{"formula": "La2MgAu3Ga4", "sg": "P-4m2", "xc": "DFT (r2SCAN)", "average Bader volume per La atom [Å³]": 22.9, "average Bader volume per Mg atom [Å³]": 6.8, "average Bader volume per Au atom [Å³]": 27.2, "average Bader volume per Ga atom [Å³]": 19.2}
{"formula": "Sn2SiS4", "sg": "Cm", "xc": "r2SCAN+rVV10", "average Bader volume per Sn atom [Å³]": 23.6, "average Bader volume per Si atom [Å³]": 5.8, "average Bader volume per S atom [Å³]": 29.4}
{"formula": "C10H13NaO9", "sg": "P-1", "xc": "r2SCAN+rVV10", "average Bader volume per Na atom [Å³]": 8.2, "average Bader volume per H atom [Å³]": 4.3, "average Bader volume per C atom [Å³]": 7.6, "average Bader volume per O atom [Å³]": 16.4}
{"formula": "SrV2As2", "sg": "I4/mmm", "xc": "DFT (r2SCAN)", "average Bader volume per Sr atom [Å³]": 19.2, "average Bader volume per V atom [Å³]": 12.9, "average Bader volume per As atom [Å³]": 29.1}
{"formula": "YNiZn2", "sg": "Cmcm", "xc": "DFT (r2SCAN)", "average Bader volume per Y atom [Å³]": 15.6, "average Bader volume per Ni atom [Å³]": 16.4, "average Bader volume per Zn atom [Å³]": 17.5}
{"formula": "CuPdPuO6", "sg": "P-1", "xc": "r2SCAN+U", "average Bader volume per Cu atom [Å³]": 9.8, "average Bader volume per Pd atom [Å³]": 11.0, "average Bader volume per Pu atom [Å³]": 13.8, "average Bader volume per O atom [Å³]": 12.1}
{"formula": "Na2UGeSe4", "sg": "P2/m", "xc": "r2SCAN+rVV10", "average Bader volume per Na atom [Å³]": 9.6, "average Bader volume per U atom [Å³]": 20.8, "average Bader volume per Ge atom [Å³]": 18.4, "average Bader volume per Se atom [Å³]": 35.3}
{"formula": "AlVSbO6", "sg": "P42nm", "xc": "r2SCAN+U", "average Bader volume per Al atom [Å³]": 3.2, "average Bader volume per V atom [Å³]": 6.8, "average Bader volume per Sb atom [Å³]": 8.8, "average Bader volume per O atom [Å³]": 11.9}
{"formula": "Ga4SnO8", "sg": "C2/m", "xc": "DFT (r2SCAN)", "average Bader volume per Ga atom [Å³]": 7.9, "average Bader volume per Sn atom [Å³]": 9.7, "average Bader volume per O atom [Å³]": 13.5}
{"formula": "K3AuTe", "sg": "Cmcm", "xc": "r2SCAN+rVV10", "average Bader volume per K atom [Å³]": 23.9, "average Bader volume per Au atom [Å³]": 47.2, "average Bader volume per Te atom [Å³]": 65.0}
{"formula": "Rh2GaP", "sg": "P21/c", "xc": "DFT (r2SCAN)", "average Bader volume per Rh atom [Å³]": 15.8, "average Bader volume per Ga atom [Å³]": 13.2, "average Bader volume per P atom [Å³]": 12.9}
{"formula": "TmPtP", "sg": "P-6m2", "xc": "DFT (r2SCAN)", "average Bader volume per Tm atom [Å³]": 14.3, "average Bader volume per Pt atom [Å³]": 22.5, "average Bader volume per P atom [Å³]": 18.3}
{"formula": "Ba2AgAu4Si3", "sg": "P-4m2", "xc": "DFT (r2SCAN)", "average Bader volume per Ba atom [Å³]": 24.3, "average Bader volume per Ag atom [Å³]": 19.2, "average Bader volume per Au atom [Å³]": 24.8, "average Bader volume per Si atom [Å³]": 17.6}
{"formula": "ordered Sn0.5Ge0.5P", "sg": "Ima2", "xc": "DFT (r2SCAN)", "average Bader volume per Sn atom [Å³]": 19.5, "average Bader volume per Ge atom [Å³]": 16.9, "average Bader volume per P atom [Å³]": 22.2}
{"formula": "SrCrSn(PO4)3", "sg": "R-3", "xc": "r2SCAN+U", "average Bader volume per Sr atom [Å³]": 18.6, "average Bader volume per Cr atom [Å³]": 7.7, "average Bader volume per Sn atom [Å³]": 9.5, "average Bader volume per P atom [Å³]": 2.8, "average Bader volume per O atom [Å³]": 15.5}
{"formula": "FeNi14P", "sg": "P4/mmm", "xc": "DFT (r2SCAN)", "average Bader volume per Fe atom [Å³]": 9.9, "average Bader volume per Ni atom [Å³]": 10.4, "average Bader volume per P atom [Å³]": 12.9}
{"formula": "NbPdZn2", "sg": "P4/mmm", "xc": "DFT (r2SCAN)", "average Bader volume per Nb atom [Å³]": 16.4, "average Bader volume per Pd atom [Å³]": 16.8, "average Bader volume per Zn atom [Å³]": 13.2}
{"formula": "Sr2NiIn2", "sg": "C2/m", "xc": "DFT (r2SCAN)", "average Bader volume per Sr atom [Å³]": 22.2, "average Bader volume per Ni atom [Å³]": 23.9, "average Bader volume per In atom [Å³]": 37.5}
{"formula": "TaIrZn2", "sg": "Pmmn", "xc": "DFT (r2SCAN)", "average Bader volume per Ta atom [Å³]": 14.0, "average Bader volume per Ir atom [Å³]": 21.5, "average Bader volume per Zn atom [Å³]": 12.8}
{"formula": "ScMg3Ag", "sg": "C2/m", "xc": "DFT (r2SCAN)", "average Bader volume per Sc atom [Å³]": 22.5, "average Bader volume per Mg atom [Å³]": 15.1, "average Bader volume per Ag atom [Å³]": 38.6}
{"formula": "MgAl2", "sg": "I41/amd", "xc": "DFT (r2SCAN)", "average Bader volume per Mg atom [Å³]": 6.3, "average Bader volume per Al atom [Å³]": 23.6}
{"formula": "CaLa2PdIn3Ge2", "sg": "Amm2", "xc": "DFT (r2SCAN)", "average Bader volume per Ca atom [Å³]": 14.8, "average Bader volume per La atom [Å³]": 23.5, "average Bader volume per Pd atom [Å³]": 24.1, "average Bader volume per In atom [Å³]": 24.9, "average Bader volume per Ge atom [Å³]": 29.8}
{"formula": "MgBeSi2As4", "sg": "I-4", "xc": "DFT (r2SCAN)", "average Bader volume per Mg atom [Å³]": 6.7, "average Bader volume per Be atom [Å³]": 2.9, "average Bader volume per Si atom [Å³]": 13.8, "average Bader volume per As atom [Å³]": 33.0}
{"formula": "Sc2PdGe", "sg": "Fm-3m", "xc": "DFT (r2SCAN)", "average Bader volume per Sc atom [Å³]": 11.3, "average Bader volume per Pd atom [Å³]": 24.9, "average Bader volume per Ge atom [Å³]": 25.7}